HSE06-D3(BJ)//r2SCAN+rVV10 predicts that a neutral Y atom on Al's site in Al-adatom-stabilized clean AlN(0001̄)-(2×2) surface (1.00 nm² surface cell) (remark: r2SCAN+rVV10 missed its lab check) has a segregation energy from the sixth atomic layer to an adatom's place (negative if favourable) of -3.01 eV, a segregation energy from the sixth atomic layer to the second atomic layer (negative if favourable) of -2.47 eV and a segregation energy from the sixth atomic layer to the fourth atomic layer (negative if favourable) of -0.02 eV.
r2SCAN meta-GGA gives diffusion of the interstitial O along the coincidence interface of Si-terminated CoSi2(111) with bcc Ta(110) (5:8 coincidence cell, rotation angle 24.7°, Ta strained by 0.5% and -1.5%) (remark: this method missed its lab check; an idealized interface) a migration barrier (along [-101]) of 1.14 eV, a migration barrier (along [1-21]) of 1.14 eV, a migration barrier in the easiest direction minus the bulk's of -0.01 eV and a migration barrier in the easiest direction minus the bulk's, plus the segregation energy of -2.87 eV.
r2SCAN-D4//ωB97X-D3(BJ) predicts that the ligand redistribution NbBr₅(g) + SiCl₄(g) → NbBr₄Cl(g) + SiBrCl₃(g) (remark: not checked against measurements) has a reaction enthalpy at 298 K of 6.5 kJ/mol.
HSE06 ΔSCF predicts that an O atom (bonded to 3 Al at 1.79 to 1.85 Å; 2.5 Å from the defect's centre; 5.3 Å into the amorphous Al2O3 from the other interface) at an O vacancy (charge 0; 5.2 Å into the amorphous Al2O3 from the interface) in a stack of amorphous Al2O3 on amorphous In3GaZn2O8 (remark: atoms' shifts narrowly missed their lab check; one small model of the interface) has a core-level O 1s binding-energy shift (relative to the same atom without the defect) of 0.00 eV.
r2SCAN ΔSCF on r2SCAN+rVV10 geometries predicts that a C atom (in C8H20N2OTa; bonded to 2 H, N and C; one of 2 alike) of the adsorbed product of the step O-Ta(NtBu)(NEt2)2* + H2O → O-Ta(NtBu)(NEt2)(OH)* + HNEt2 (earlier: Ta(NtBu)(NEt2)3 binds at O-H and loses NEt2 as HNEt2) on amorphous InGaZnO₄ with 6.9 OH groups/nm² (surface concentration Γ = 0.86 nm⁻²) (remark: its lab check passed, but had no case like this; one small patch, and a learned potential made the glass; the surface is metastable, as it has a lower form; the product may have lower forms) has a core-level C 1s binding energy (from the vacuum level of the adsorbate-free surface, calibrated to one measured line) of 289.71 eV.
HISS gives Hf-on-Mo substitution near the interface between an amorphous HfO₂ overlayer and a MoS₂ monolayer (3.0 Å into the monolayer MoS2 from interface 2, at a site bonded to 6 S, Fermi level at the VBM of monolayer MoS2, against hcp Hf and bcc Mo) (remark: one site in one model; a broken-symmetry spin state; a hybrid's energy for a metal is a doubtful reference; not checked against measurements) a formation energy (charge 0) of -0.49 eV.
r2SCAN on HSE06 geometries gives a nearest-neighbor V_N–Li_Al pair in AlN (charge +2, spin 1/2, about Cs symmetry, nucleus: N with 3 Al at 1.88 to 1.90 Å and 1 Li at 2.20 Å, with the most spin) (remark: in a test radical the isotropic part was over 25% off the all-electron value) an isotropic ¹⁴N hyperfine coupling a of 36.1 MHz and an axial ¹⁴N hyperfine coupling b (A∥ = a + 2b) of 29.9 MHz.
rev-vdW-DF2//r2SCAN+rVV10 predicts that the reaction 1/2 O2(g) → O(surface) on Ge(110), with one H on each top Ge atom, after adsorbing 17.7 O per nm² (1.36 nm² cell) (remark: r2SCAN+rVV10 missed its lab check on metals; a rebuilt layer, which a real surface needn't reach) has a mean reaction energy (from zero up to this coverage) of -2.62 eV and a mean reaction energy (from 8.8 per nm² up to this coverage) of -2.53 eV.
PBEsol ΔSCF on r2SCAN geometries predicts that an added O atom (bonded to 2 Hf at 1.95 to 2.03 Å and 1 Ti at 2.01 Å; 1.9 Å into the amorphous HfO2 from the electrode's outer plane) at interstitial O (1.9 Å into the amorphous HfO2 from the electrode's outer plane) in a stack of amorphous HfO₂ layer between (001)-oriented TiN electrodes (remark: atoms' shifts narrowly missed their lab check; one small model of the interface; the stack has a lower, rebuilt form; includes a wider rearrangement of the stack; atoms move off their sites; the oxide's binding energies are probably too high) has a core-level O 1s binding energy (from the Fermi level, calibrated to one measured line) of 530.86 eV.
r2SCAN+rVV10 gives La/Nb-codoped ZrO₂ in the antipolar Pbca phase, 6.25 cation% La and 6.25 cation% Nb (lattice-matched to the polar phase's (001) plane under +2% biaxial strain, own minimum-energy orientation, cation disorder from a single Zr₂₈La₂Nb₂O₆₄ SQS) (remark: not checked against measurements) an energy relative to the polar Pca21 film of -12.0 meV per formula unit.
HSE06 hybrid DFT gives Ni_Mg in MgO (charge -1, spin 1/2, about D2h symmetry, nucleus: O with 5 Mg at 1.98 to 2.08 Å and 1 Ni at 2.26 Å, 2.26 Å from the atom with the most spin, mean of 2 alike) a principal ¹⁷O hyperfine value (smallest in size) of -1.89 MHz, a principal ¹⁷O hyperfine value (middle in size) of -2.10 MHz, a principal ¹⁷O hyperfine value (largest in size) of -7.55 MHz and a core-polarization part of the isotropic ¹⁷O hyperfine coupling of 0.60 MHz.
LAK on r2SCAN geometries predicts that beryllium-doped c-BN (F-43m) (Be on 1.56% of B sites, 1.3×10²¹ Be atoms per cm³) (neutral dopants arranged periodically, fixed undoped r2SCAN cell, without spin-orbit interaction) (remark: not checked against measurements) has a Fermi level below the valence band edge (undoped host with as many holes in rigid bands) of 0.207 eV and a density of states at the Fermi level (undoped host with as many holes in rigid bands) of 9.7e+21 per eV per cm³.